compound & space group & system & method & remark & work function [eV] & observed \\
\hline
Se₆Ti₂Zr & No. 12 & atomically thin sheet, 2-layer & vdW-DF3-opt1 & - & 5.5 & - \\
AuCuInY & - & thin film exposing the (110) face, ca. 10 Å thick, outermost gold exchanged for cadmium & MGGAC & - & 4.2 & - \\
MgPd₂Zr (110) surface & No. 123 & 6.8-Å-thick slab & mBEEF & - & 4.0 & - \\
La3CoAl3Sn2 & P-62m & (10-10) surface, 19.2 Å film & vdW-DF-C09 & - & 2.9 & - \\
fcc iridium (311) surface & - & 13.9-Å-thick slab & GGA-PBEsol & - & 5.4 & Ir (Fm-3m): work function = 5.67 eV (one particular crystal face) \\
Hf₃Pd₂Ru (110) surface & No. 123 & 6.8-Å-thick slab & GGA-PBEsol & - & 4.1 & - \\
Ru4Ni3 & C2/m & (001) surface, 22.8 Å film & r²SCAN & - & 4.7 & - \\
Ru3Co & P63/mmc & (0001) surface, 8.3 Å film & GGA-PBEsol & - & 5.2 & - \\
Nb₃Rh (110) surface & No. 225 & 9.0-Å-thick slab & BEEF-vdW & - & 4.7 & - \\
Ni2AgSn & Ama2 & (100) surface, 4.4 Å film & DFT-LDA & - & 4.8 & - \\
SrIr2Si2 & I4/mmm & (100) surface, 8.2 Å film & TASK & doubtful & 3.8 & - \\
Tm (thulium) & - & thin film exposing the (001) face, ca. 8 Å thick, outermost thulium exchanged for lanthanum & GGA-PBEsol & - & 3.0 & - \\
SnTe₃ (110) surface & No. 129 & 9.3-Å-thick slab & HSE & doubtful & 4.4 & - \\
YbAl2Si2 & P-3m1 & (11-20) surface, 16.5 Å film & GGA-PBEsol & - & 3.9 & - \\
Al₄Ir₂NiRu (110) surface & No. 99 & 10.5-Å-thick slab & HSE & - & 4.9 & - \\
MoSe₆VW & - & neutral missing selenium atom (next to 1 V and 2 W) in a sheet, 27-atom host supercell & GGA-PBEsol & doubtful & 5.2 & - \\
Pt₂Si₃Ta & - & thin film exposing the (010) face, ~9 Å thick, indexed on the ordered crystal's axes & mBEEF & - & 4.2 & - \\
Ag₂AlCu (110) surface & No. 99 & 4.3-Å-thick slab & GGA-PBEsol & - & 4.5 & - \\
SrRhGa & P4/nmm & (101) surface, 15.0 Å film & GGA-PBEsol & - & 3.8 & - \\
AgPt₄ (110) surface & No. 12 & 7.8-Å-thick slab & vdW-DF-cx & - & 5.3 & - \\
AlRu₂Sc₃ (110) surface & No. 123 & 6.9-Å-thick slab & SOGGA & - & 4.2 & - \\
RbPdF6 & - & (11-20) film, about 8 Å thick (on the ordered crystal's own axes), with Br for the outermost F & GAM & - & 6.0 & - \\
Ag₂Mg₃Rh (101) surface & No. 123 & 9.1-Å-thick slab & WC & - & 3.4 & - \\
GaMgSc (10-10) surface & No. 189 & 18.1-Å-thick slab & SG4 & - & 3.4 & - \\